Calculated properties

When monoclinic RbCr2F6 (C2/c) is calculated with r2SCAN+U, the density is 3.60 g/cc.
We ran DFT-r2SCAN on monoclinic CoCr5S8 (P2/m) and found that its density is 4.20 g/cc, its energy relative to competing phases is 28 meV/atom and its cohesive energy Ec is 4.22 eV per atom.
We ran DFT-r2SCAN on orthorhombic CaMnSiO4 (Pnma) and found that its density is 3.48 g/cc, its energy relative to competing phases is -6 meV/atom and its cohesive energy Ec is 5.94 eV per atom. Measurements on it find a density of 3.488 g/cm³ (glaucochroite, X-ray density from cell).
We ran DFT-r2SCAN on monoclinic La2CrRuO6 (P21/c) and found that its density is 7.18 g/cc, its energy relative to competing phases is 30 meV/atom and its cohesive energy Ec is 6.25 eV per atom.
When cubic NiCuBe2 (Fm-3m) is calculated with DFT-PBE, the density is 6.23 g/cc, the energy relative to competing phases is 21 meV/atom, the cohesive energy Ec is 4.20 eV per atom and the density of states at the Fermi energy is 0.38 per eV per atom.
When Li8Sr (P4/nnc) is calculated with DFT-r2SCAN, the density is 1.04 g/cc, the cohesive energy Ec is 1.56 eV per atom and the density of states at the Fermi energy is 0.54 per eV per atom.
We ran DFT-PBE on K2NiH7 (R-3m) and found that its density is 1.80 g/cc and its cohesive energy Ec is 2.42 eV per atom.
We ran r2SCAN+U on monoclinic Cr2NbO6 (P21) and found that its density is 5.20 g/cc.
We ran DFT-r2SCAN on VMoO5 (Ama2) and found that its density is 2.62 g/cc, its energy relative to competing phases is 60 meV/atom and its cohesive energy Ec is 5.76 eV per atom.
We ran DFT-r2SCAN on tetragonal La2Sb (I4/mmm) and found that its density is 6.70 g/cc, its energy relative to competing phases is -33 meV/atom, its cohesive energy Ec is 4.55 eV per atom and its density of states at the Fermi energy is 0.89 per eV per atom. In experiments on it, the density is 6.87 g/cm³ (298 K, X-ray density).
When orthorhombic Mn5Fe2S8 (Amm2) is calculated with r2SCAN+rVV10, the density is 3.41 g/cc, the energy relative to competing phases is 37 meV/atom and the cohesive energy Ec is 4.34 eV per atom.
When orthorhombic Cs2PdSb2 (Cmcm) is calculated with DFT-r2SCAN, the density is 5.11 g/cc, the energy relative to competing phases is -47 meV/atom and the cohesive energy Ec is 2.74 eV per atom.